Computed values

The reaction Hf(NEtMe)4 → C12H31HfN4* + H* (by C-H scission; Hf(NEtMe)4 = tetrakis(ethylmethylamido)hafnium) at a full inhibitor layer of aniline (bound by aniline → C6H6N* + ½ H2; 2.7 per nm²), less one molecule per cell, on bare W(110) slab (simulation cell cross-section 1.48 nm²) was studied in r2SCAN+rVV10 (remark: an unconfirmed saddle), where its Bader charge of the reacting W atom at the transition state equals 0.22 e, its Bader charge of the reacting C atom at the transition state equals 0.18 e and its Bader charge of the reacting H atom at the transition state equals -0.19 e.